First-principles data

unsupported 6-cation-layer (001) slab cleaved from ferroelectric o-ZrO2 (Pca21), polar axis [001], no adsorbates, faces labeled by the initial (as-cut) polarization direction
functional: PBEsol on r2SCAN+rVV10 geometries
remark: not checked against measurements
energy of the crystal that it was cut from relative to the bulk monoclinic (P21/c) phase: 52.3 meV per cation

unsupported 12-cation-layer (001) slab cleaved from ferroelectric o-HfO2 (Pca21), polar axis [001], no adsorbates, faces labeled by the initial (as-cut) polarization direction
functional: r2SCAN+rVV10
remark: not checked against measurements
energy of the crystal that it was cut from relative to the bulk monoclinic (P21/c) phase: 44.8 meV per cation

unsupported 8-cation-layer (011) slab cleaved from ferroelectric o-Hf0.5Zr0.5O2 (Pca21), [001] polar axis, Hf and Zr on alternating atomic planes, HCl adsorbed on both surfaces at 3 per 37 Å² each
functional: LDA on r2SCAN+rVV10 geometries
remark: not checked against measurements
energy of the crystal that it was cut from relative to the bulk monoclinic (P21/c) phase: 43.3 meV per cation